First-principles data

formula  symmetry  system  method  result
Mo$_2$NbW$_2$  Fmm2  -  rSCAN  density of states within about 0.2 eV of the Fermi level 0.448 states/eV per atom
TiAl  P-6m2  -1% biaxial strain in the (0001) plane  r²SCAN  density of states within about 0.2 eV of the Fermi level 1.041 states/eV per atom; mean Fermi velocity 3.373 10⁵ m/s
BiMnO$_6$Sc$_2$  R3  -  PBEsol  density of states within about 0.2 eV of the Fermi level 0.386 states/eV per atom; spin polarisation near the Fermi level 100 %; largest spin moment on one atom 3.922 μB
Ni2AsSb  P-6m2  at 2 GPa  PBEsol  density of states within about 0.2 eV of the Fermi level 0.550 states/eV per atom; mean Fermi velocity 5.675 10⁵ m/s